{"formula": "Re(0001) deposited on CaMoO₄(001)", "xc": "r2SCAN+rVV10", "remark": "the interface didn't stay intact; this method failed a lab check: a work of adhesion's change between two substrates", "work of separation [J/m²]": 1.40, "work of adhesion (at most twice the metal's surface energy) [J/m²]": 1.40, "contact angle [degrees]": 124}
{"formula": "Pm-3m FeCo(110) on Fm-3m Li2Te(111)", "xc": "r2SCAN+rVV10", "remark": "this method failed a lab check: work of separation", "work of separation [J/m²]": 0.94}
{"formula": "Sb(0001) deposited on zinc blende-structured SiC(110)", "xc": "r2SCAN+rVV10", "remark": "this method failed its lab check", "work of separation [J/m²]": 1.27, "work of adhesion (at most twice the metal's surface energy) [J/m²]": 0.60, "contact angle [degrees]": 0}
{"formula": "ZnSiAs₂(100) [I4̄2d] on top of Ge(100) [Fd3̄m], fit 3", "xc": "r2SCAN+rVV10", "work of separation [J/m²]": 1.37, "shortest distance across [Å]": 2.46, "interface dipole [eV]": 0.36}